DFT results

formula & space group & case & theory & remark & result \\
\hline
InGaZnO$_{4}$ in the amorphous phase & - & O atom (bonded to 2 Ga and 1 Zn; to 1 In, 2 Ga and 2 Zn without the defect; 2.36 Å from the defect) at an O vacancy holding one H (charge +1; as H on metal; the missing O was bonded to 1 In and 3 Ga; nearest metals Ga at 2.0 Å, Ga at 2.3 Å, Ga at 2.4 Å, In at 2.5 Å and Ga at 3.7 Å) & r2SCAN meta-GGA & such values missed their lab check; a learned potential made the glass & NQCC C_Q for ¹⁷O 4.43 MHz; electric-field-gradient (EFG) asymmetry η 0.42 \\
OH-terminated α-cristobalite SiO$_{2}$(101) bearing 4.9 single Si–OH groups per square nanometer & - & N atom (in F4H2NW; bonded to 2 H and W) of the adsorbed product of the step O-WF5* + NH3 → O-WF4(NH2)* + HF (earlier: WF6 binds at O-H and loses F as HF), at a coverage of 0.61/nm² & PBEsol ΔSCF on r2SCAN+rVV10 geometries & not checked against measurements; the product may have lower forms & shift in N 1s core ionisation energy relative to nitrogen attached to 3 H in NH$_{3}$ gas -0.89 eV \\
initially clean α-Al$_{2}$O$_{3}$(0001) surface after adsorption of 2.9 HF molecules per nm² & - & reaction HF(g) → HF(surface, split or whole), 1.37 nm² supercell & HSE06//r2SCAN+rVV10 & not checked against measurements & avg. reaction energy, zero to current coverage -2.17 eV; mean ΔE$_{rxn}$ from 0.7 nm⁻² up to this coverage -2.15 eV \\
amorphous MgAl2O4 & - & reaction Mg-O + H2O → Mg-OH + H-O of one molecule with one Mg-O bond, at one 2.05 Å bond picked as typical, with the attacked Mg bonded to 5 O, and the leaving O to 3 Al and 1 Mg at angles of 96°, 111° and 114° to the bond & rev-vdW-DF2 on r2SCAN+rVV10 geometries & not checked against measurements; a learned potential made the glass; other bonds change too; the search is unsure in glasses with a metal & E(pre-reaction complex) − E(empty glass) − E(free molecule) 1.23 eV \\
[NbOCl(OH)3(H2O)]- (solvent: water) & - & oct., spin mult. 1 & B3LYP-D4/C-PCM with 12 explicit outer waters & - & Nb–Cl bond length (avg.) 2.982 Å; mean Nb–O(oxido) bond length 1.756 Å; ⟨r(Nb–O$_{OH}$)⟩ 1.961 Å; average Nb–OH₂ bond length 2.217 Å; number of H-bonds donated by the solute to the outer waters 5; number of H-bonds accepted from outer-shell waters 7 \\
[Al(N(CH$_{3}$)$_{2}$)3Cl] adsorbed on a γ-TiAl(110) slab terminated by Al atoms & - & - & rev-vdW-DF2 & - & q$_{Bader}$(ads) -1.15 e; ΔΦ upon adsorption (1 adsorbate per 1.83 nm²) -0.29 eV; ω$_{max}$ of the adsorbate (harmonic) 3070 cm-1 \\
La,Al-codoped polar orthorhombic (Pca2_1) Hf$_{0.5}$Zr$_{0.5}$O$_{2}$ with La on 3.12% and Al on 3.12% of the cation sites and compensating vacancies on 1.56% of the O sites & - & fully relaxed, one Hf$_{15}$Zr$_{15}$LaAlO$_{63}$ SQS, lowest unconstrained polarization switching pathway found for 32 f.u. & HSE06 on r2SCAN+rVV10 geometries & - & calculated energy band gap (at the transition state) 5.29 eV \\
CH$_{2}$C(C)CH* dissociation to CH$_{2}$CC* + CH* on Si-terminated MoSi$_{2}$(112) (tetragonal phase) & - & - & optB88-vdW//rev-vdW-DF2 & the same calculation in rev-vdW-DF2 missed its lab check; the surface itself rearranges & barrier height from the adsorbed reactant to the transition state 2.08 eV \\
bare (10$\bar{1}$0)-oriented AlN substrate & - & etch step Br2(g) → Br (on 1 Al and 1 N) + Br (on 1 Al) (Br2 breaking its Br-Br bond), cell area 0.93 nm² & HSE06-D3(BJ)//r2SCAN+rVV10 & - & calculated energy gap E$_{g}$ of the thin slab with its surface states prior to the reaction 3.89 eV; E$_{HOMO}$ − E$_{vac}$ of the slab before reaction -6.34 eV; vacuum-referenced lowest unoccupied eigenvalue of the slab prior to the step -2.45 eV; calculated electronic band gap of the thin slab in the transition structure, with surface states included 3.24 eV; calculated electronic gap of the thin slab model with surface-bound products, counting surface states 3.13 eV \\
(Ge, Ti)-codoped t-ZrO$_{2}$ (P42/nmc) with dopants on 3.12% and 3.12% of cation sites, respectively & - & zero stress, one Zr$_{30}$GeTiO$_{64}$ special quasirandom structure (SQS) & DFT (PBEsol) & not checked against measurements & calculated energy band gap (counting any defect levels) 3.35 eV \\
Si (Fd-3m) with In on 1.85% of the Si sites (9.2×10²⁰ cm⁻³) & - & periodic array of neutral dopants, at the undoped r2SCAN lattice, no spin-orbit coupling & LAK on r2SCAN geometries & not checked against measurements; its carriers are neither clearly free nor bound; the valence band edge is ill-defined & energy shift upon doping of the lowest component of the split valence band maximum -0.445 eV; VBM spectral weight (lowest split component) 30 %; dopant-induced energy shift of the second-lowest-lying state split from the valence-band edge 0.335 eV; spectral weight of the second-lowest sublevel of the split valence band edge 68 % \\
otherwise H-covered Ge(001)-2×1 & - & reaction B2H6(g) → BH3* + BH3(g) (dissociative adsorption; one BH3 stays on the Ge atom) at the two atoms of one dimer (bare Ge and bare Si), 2.56 nm² cell & r2SCAN+rVV10 & the saddle covers only part of the step & ΔE$_{ZPE}$ of the intrinsic activation barrier (adsorbed state → TS) -0.06 eV; ZPE correction to the transition state energy, referenced to the separated reactants -0.04 eV \\
the reaction Ru(C6H6)(chd)* → Ru(chd)* + C6H6* on Ru(0001) precovered with 1.3 chd per nm² & - & 1.59 nm² cell, chd: 1,3-cyclohexadiene & harmonic transition-state theory on rev-vdW-DF2 & this method missed its lab check on clean surfaces' barriers; the search may have missed a lower arrangement of the layer; the path may rise further; only an estimate, as no saddle converged; may be too fast, as any rise to the separated fragments isn't counted & log10(k$_{f}$/s⁻¹) at 200 °C 3.6; log10(k$_{f}$/s⁻¹) at 300 °C 5.2; log10(k$_{f}$/s⁻¹) at 400 °C 6.3 \\
amorphous indium zinc oxide with an atomic In:Zn ratio of 1:2 & - & O atom (bonded to 2 In and 2 Zn; 2.95 Å from the defect) at an O vacancy holding one H (charge +1; as H on metal; the missing O was bonded to 3 In and 1 Zn; nearest metals Zn at 2.1 Å, In at 2.1 Å, In at 2.6 Å, In at 3.1 Å and In at 3.2 Å) & r2SCAN meta-GGA & such values missed their lab check; a learned potential made the glass & NQCC C_Q for ¹⁷O 2.76 MHz; electric-field-gradient (EFG) asymmetry η 0.84 \\
dissociative (e,2e) reaction of gas-phase NHF2 leading to neutral NF2 and the H⁺ ion & - & - & PBE0-D3(BJ)//ωB97X-D3(BJ) & not checked against measurements & thermochemical reaction threshold ΔE(0 K) 16.55 eV \\
the gas-phase ion-pair formation e⁻ + MnOF → MnO⁺ + F⁻ + e⁻ & - & - & PBE0-D3(BJ)//ωB97X-D3(BJ) & not checked against measurements & thermochemical reaction threshold ΔE(0 K) 10.13 eV \\
Pt replacing one Ni atom at a depth of 0.7 Å in Ni-terminated δ-Ni$_{2}$Si(100) & - & lattice constants ordered b < a < c & r2SCAN+rVV10 on rescaled rev-vdW-DF2 geometries & the same calculation in rev-vdW-DF2 missed its lab check on pure metals & impurity segregation energy, E(this site) − E(same site type 3.8 Å deep) -0.55 eV \\
cobalt-doped tetragonal Hf$_{0.5}$Zr$_{0.5}$O$_{2}$ (space group P42/nmc) with Co on 3.12% of its cation sites and compensating vacancies on 1.56% of its O sites & - & zero stress, one Zr$_{16}$Hf$_{15}$CoO$_{63}$ special quasirandom structure (SQS) & r2SCAN+rVV10 & - & CN_eff(O) 3.3; average length of bonds to O 2.142 Å \\
a-In-Ge-O with an In:Ge atomic ratio of 5:1 & - & - & TASK & a learned potential made the glass; not checked against measurements; this method's gaps are too narrow, to judge by measurements on In-Ga-Zn oxides; larger cells give narrower gaps & calculated band gap counting localised tail states as part of the bands 2.18 eV \\
gas-phase reaction AlMeCl2(NMe3) → AlMeCl2 + NMe3 & - & - & a collision-limit estimate on PBE0-D3(BJ) & not checked against measurements & common logarithm of an upper bound on the high-pressure-limit rate constant in s⁻¹ at 200 °C 1.9; common logarithm of an upper bound on the high-pressure-limit rate constant in s⁻¹ at 300 °C 4.8; common logarithm of an upper bound on the high-pressure-limit rate constant in s⁻¹ at 400 °C 6.8 \\
SiH$_{3}$CH$_{3}$(ads) on the mixed Sc–Si termination of ScSi(010) (unit cell edges c < a < b) & - & - & detailed balance with unit sticking on r2SCAN+rVV10//rev-vdW-DF2 & the same calculation in rev-vdW-DF2 missed its lab check on binding energies & log10(k$_{des}$/s⁻¹) at 200 °C 3.6; log10(k$_{des}$/s⁻¹) at 300 °C 5.7; log10(k$_{des}$/s⁻¹) at 400 °C 7.2 \\
LiF bulk phase & Fm-3m & etch reaction LiF(s) + Hhfac(g) → Li(hfac)(g) + HF(g) & HSE06-D3(BJ)//r2SCAN+rVV10 & only r2SCAN+rVV10 has a lab check's verdict & overall energy of reaction per atom etched 1.99 eV \\
free pair of neutral argon and rhenium atoms & - & lowest state found, positive when the dipole vector (− to +) points toward Re & scalar-relativistic r2SCAN & - & net electric dipole at a pair distance of 3.5 Å -0.55 D \\
gas-phase dissociation GeMe(OH)2⁺ → Ge(OH)2⁺ + CH3 & - & - & ωB97M-V//ωB97X-D3(BJ) & not checked against measurements & dissociation energy D_0 3.74 eV \\
Mo(C$_{2}$H$_{5}$)Cl$_{3}$(ads) → Mo(C$_{2}$H$_{4}$)Cl$_{3}$(ads) + H(ads) on the Mo(110) surface & - & - & harmonic transition-state theory on optB88-vdW//rev-vdW-DF2 & the same calculation in rev-vdW-DF2 missed its lab check on barriers; a bond is so stretched that an adsorbate may be little more than its pieces & log10(k$_{f}$/s⁻¹) at 200 °C 7.3; log10(k$_{f}$/s⁻¹) at 300 °C 8.2; log10(k$_{f}$/s⁻¹) at 400 °C 9.0 \\
polar orthorhombic (Pca21) ZrO$_{2}$ with La on 6.25% of the cation sites and compensating vacancies on 1.56% of the O sites & - & (111) layer biaxially strained by +1%, one Zr$_{30}$La$_{2}$O$_{63}$ quasirandom cell, no configurational averaging & r2SCAN+rVV10 & - & V per cation 34.95 Å³; mean anion polar displacement (fluorite reference) 0.265 Å; average biaxial film stress σ$_{f}$ (compressive negative) 3.2 GPa \\
adlayer of tmeda on Si-terminated NiSi2(111) & - & 1.15 nm² cell, tmeda: tetramethylethylenediamine & optB88-vdW//rev-vdW-DF2 & not checked against measurements; lies above a mixture of thinner and denser layers in rev-vdW-DF2 & ΔE$_{ads}$ per adsorbate (mean, 1.7 nm^-2, negative = exothermic) -1.40 eV \\
180° domain wall on the (010) plane of Pca2_1 Zr$_{0.929}$Si$_{0.071}$O$_{2}$ & - & tetragonal component switched, polar layers matched across the boundary, locally orthorhombic Pbca, one sample of random alloy disorder on 168 sites & HSE06 on r2SCAN+rVV10 geometries & not checked against measurements & domain-wall energy 59 mJ/m² \\
rutile-phase TiO$_{2}$ containing 1 Mg in place of Ti and 1 vacant O site per 8 formula units & - & lowest-energy config. found, (001) film, -2% biaxial strain, SG Cm, ideal rutile axes a ≤ b, single-domain, 0 K, const. strain & DFT-LDA & the same calculation in r2SCAN+rVV10 missed its lab check; the cell is polar, so this may be a frozen ferroelectric's response; undoped rutile TiO2 comes out much too soft & mean zero-frequency dielectric permittivity ε(0) 65.7; static ε$_{r}$ perpendicular to the film surface 74.7; static ε$_{r}$ (E ∥ a) 61.3; total (electronic + ionic) dielectric constant along b 61.3; static relative permittivity along the c axis 74.7 \\
decomposition of adsorbed cyclo[C(CH$_{2}$CH$_{3}$)(SiI$_{3}$)CHCHCHCH] to surface-bound ethylcyclopentadienyl and SiI$_{3}$ on the ruthenium/silicon-terminated (110) face of CsCl-structured RuSi & - & - & RPBE//rev-vdW-DF2 & a lower path, on which other bonds change too, may exist; only an estimate, as no saddle converged & apparent activation energy relative to the gas-phase reactant 1.47 eV \\
bare (100) face of TiN & - & C atom (bonded to H, O and C, and to Ti of the surface) of intact adsorbed MeCHO, at a coverage of 0.86/nm² & r2SCAN+rVV10 & - & d(C–H) 1.10 Å; d(C–O) 1.43 Å; C–C bond length 1.51 Å; length of the C-Ti bond to the substrate 2.24 Å; height along the surface normal, measured from the adsorbate-free slab's topmost heavy atom 2.1 Å \\
amorphous indium zinc oxide with an atomic In:Zn ratio of 1:1 & - & metal with a share of the trapped electrons at interstitial H (charge -1; with two electrons trapped on metals) & HSE06 on r2SCAN geometries & such values missed their lab check, which had only other elements; a learned potential made the glass; most sites may ionize in a larger cell; some sites aren't minima in HSE06; most sites include a lasting rearrangement of the glass; most sites are probably less stable than at charge +1 & average absolute ¹¹⁵In quadrupole coupling constant C_Q for the 5 sites where In is bonded to 5 O 225 MHz \\